| Compound | Case | Functional | Remark | Result |
|---|---|---|---|---|
| TiO2-ended tetragonal SrTiO3(001) after HF adsorption at 0.8 per nm² on the bare surface | 1.21 nm² surface cell | r2SCAN+rVV10 | - | Bader charge state (average net charge) of newly added H attached to 1 O 0.59 e; average H-O distance for added H with 1 bonded O neighbors 0.969 angstrom |
| GeO2(110) (rutile, initially clean) + 1.9 HBr(ads) per nm² | 1.07 nm² surface cell | r2SCAN+rVV10 | sensitive to the slab's thickness | Bader charge state (average net charge) of newly added Br attached to 1 Ge -0.50 e; average Br-Ge distance for added Br with 1 bonded Ge neighbors 2.409 angstrom |
| initially pristine α-Al2O3(1-102) with HF adsorbed at 1.6 nm⁻² | 1.22 nm² surface cell | r2SCAN+rVV10 | - | Bader charge state (average net charge) of newly added H attached to 1 O 0.65 e; average H-O distance for added H with 1 bonded O neighbors 0.986 angstrom |
| α-quartz SiO2(10-10) with 7.6 vicinal silanols per nm², after adsorbing 6.1 HCl per nm² | 1.31 nm² surface cell | r2SCAN+rVV10 | - | Bader charge state (average net charge) of newly added H attached to 1 Cl 0.38 e; average H-Cl distance for added H with 1 bonded Cl neighbors 1.319 angstrom |
| bixbyite Y2O3(111) with 9.3 O nm⁻² substituted by S, starting from the clean surface | 1.94 nm² surface cell | r2SCAN+rVV10 | a rebuilt layer, which a real surface needn't reach | Bader charge state (average net charge) of newly added S attached to 3 Y -1.33 e; average S-Y distance for added S with 3 bonded Y neighbors 2.678 angstrom |
| Ge(100)-(2×1), with one H on each dimer atom, after adsorbing 1.6 HF per nm² | 1.28 nm² cell | r2SCAN+rVV10 | a rebuilt layer, which a real surface needn't reach | Bader charge state (average net charge) of newly added F attached to 1 Ge -0.74 e; average F-Ge distance for added F with 1 bonded Ge neighbors 1.753 angstrom |
| initially bare NiSi(010) surface (Pnma, shortest axis b) at an adsorbed N coverage of 7.1 nm⁻² | 1.13 nm² surface cell | r2SCAN+rVV10 | a rebuilt layer, which a real surface needn't reach; the starting surface has a lower form | avg. Bader charge, added N bonded to 2 Ni and 2 Si -2.06 e; mean N–Ni distance for added N bonded to 2 Ni and 2 Si 2.096 angstrom; mean Si–N bond length for added N bonded to 2 Ni and 2 Si 1.721 angstrom |
| GaN(10-10), with one OH on each top Ga and one H on each top N, after adsorbing 8.1 HCl per nm² | 0.99 nm² cell | r2SCAN+rVV10 | a rebuilt layer, which a real surface needn't reach | Bader charge state (average net charge) of newly added Cl attached to 1 Ga -0.61 e; average Cl-Ga distance for added Cl with 1 bonded Ga neighbors 2.171 angstrom |
| initially bare GaAs(110), after adsorbing 2.2 HCl per nm² | 1.35 nm² cell | r2SCAN+rVV10 | - | Bader charge state (average net charge) of newly added Cl attached to 1 Ga -0.62 e; average Cl-Ga distance for added Cl with 1 bonded Ga neighbors 2.185 angstrom |
| initially bare InP(110), after adsorbing 4.1 I per nm² | 1.47 nm² cell | r2SCAN+rVV10 | a rebuilt layer, which a real surface needn't reach | Bader charge state (average net charge) of newly added I attached to 1 In -0.45 e; average I-In distance for added I with 1 bonded In neighbors 2.760 angstrom |
| HF/m-WO3(001) at a coverage of 3.7 HF per nm², starting from the clean surface | 1.08 nm² surface cell | r2SCAN+rVV10 | - | Bader charge state (average net charge) of newly added H attached to 1 O 0.64 e; average H-O distance for added H with 1 bonded O neighbors 0.975 angstrom |
| O/Ag(100) with 18.1 O atoms nm⁻² adsorbed on the originally clean surface | 1.33 nm² surface cell | r2SCAN+rVV10 | a rebuilt layer, which a real surface needn't reach; the slab may be too thin | mean QTAIM charge of added oxygen bonded to 5 neighbouring Ag, with at least one such neighbour more than 0.6 Å above it -1.00 e; avg. O-Ag bond length (added O bonded to 5 Ag, ≥1 of them over 0.6 Å above it) 2.221 angstrom |
| amorphous Si2N2O with 1.7 NH2, 3.4 OH and 3.4 NH per nm², after adsorbing 0.8 HF per nm² | 1.18 nm² cell | r2SCAN+rVV10 | a rebuilt layer, which a real surface needn't reach; one patch of a glass that a learned potential made; the starting surface has a lower form | Bader charge state (average net charge) of newly added H attached to 1 N 0.44 e; average H-N distance for added H with 1 bonded N neighbors 1.014 angstrom |
| H adsorbed on clean cubic TaN(100), coverage 1.3 nm⁻² | 0.77 nm² surface cell | r2SCAN+rVV10 | the starting surface has a lower form | Bader charge state (average net charge) of newly added H attached to 1 Ta -0.49 e; average H-Ta distance for added H with 1 bonded Ta neighbors 1.795 angstrom |
| O-adsorbed RuAl(110) (θ = 4.0 O/nm², initially adsorbate-free surface) | 1.00 nm² surface cell | r2SCAN+rVV10 | a rebuilt layer, which a real surface needn't reach; r2SCAN+rVV10's magnetism here may be an artefact | Bader charge state (average net charge) of newly added O attached to 3 Al -1.81 e; average O-Al distance for added O with 3 bonded Al neighbors 1.840 angstrom |
| a rearranged form of bare monoclinic ZrO2(001), after adsorbing 2.8 HBr per nm² | 1.07 nm² cell | r2SCAN+rVV10 | a rebuilt layer, which a real surface needn't reach | Bader charge state (average net charge) of newly added Br attached to 2 Zr -0.66 e; average Br-Zr distance for added Br with 2 bonded Zr neighbors 2.806 angstrom |
| initially bare (111)-oriented Cu2O after a surface uptake of 0.8 × 10¹⁴ HBr/cm² | 1.24 nm² surface cell | r2SCAN+rVV10 | a rebuilt layer, which a real surface needn't reach; its electronic state is in doubt | Bader charge state (average net charge) of newly added H attached to 1 O 0.58 e; average H-O distance for added H with 1 bonded O neighbors 0.965 angstrom |
| fluorinated anatase TiO2(101), with 5.2 terminal F and 5.2 bridging F per nm², after adsorbing 5.2 HF per nm² | 1.16 nm² surface cell | r2SCAN+rVV10 | a rebuilt layer, which a real surface needn't reach | Bader charge state (average net charge) of newly added F attached to 1 Ti -0.56 e; average F-Ti distance for added F with 1 bonded Ti neighbors 1.736 angstrom |
| initially bare diamond(100), with symmetric dimers (2×1), after adsorbing 1.0 HCl per nm² | 1.01 nm² surface cell | r2SCAN+rVV10 | r2SCAN+rVV10's magnetism here may be an artefact | Bader charge state (average net charge) of newly added Cl attached to 1 C -0.25 e; average Cl-C distance for added Cl with 1 bonded C neighbors 1.783 angstrom |
| initially bare Al(100), after adsorbing 18.9 S per nm² | 1.27 nm² cell | r2SCAN+rVV10 | a rebuilt layer, which a real surface needn't reach | Bader charge state (average net charge) of newly added S attached to 3 Al -1.57 e; average S-Al distance for added S with 3 bonded Al neighbors 2.320 angstrom |
| initially bare Si(100), with buckled dimers (p(2×2)), after adsorbing 3.4 I per nm² | 1.18 nm² cell | r2SCAN+rVV10 | - | Bader charge state (average net charge) of newly added I attached to 1 Si -0.54 e; average I-Si distance for added I with 1 bonded Si neighbors 2.461 angstrom |
| SnO2(110) (rutile, initially clean) + 7.0 HF(ads) per nm² | 1.29 nm² surface cell | r2SCAN+rVV10 | sensitive to the slab's thickness | Bader charge state (average net charge) of newly added F attached to 1 Sn -0.75 e; average F-Sn distance for added F with 1 bonded Sn neighbors 1.970 angstrom |
| Br/Rh(111) with 12.1 Br atoms nm⁻² adsorbed on the originally clean surface | 0.75 nm² surface cell | r2SCAN+rVV10 | a rebuilt layer, which a real surface needn't reach; r2SCAN+rVV10's magnetism here may be an artefact | mean QTAIM charge of added bromine bonded to 2 neighbouring Rh, with at least one such neighbour more than 0.6 Å above it -0.21 e; avg. Br-Rh bond length (added Br bonded to 2 Rh, ≥1 of them over 0.6 Å above it) 2.440 angstrom |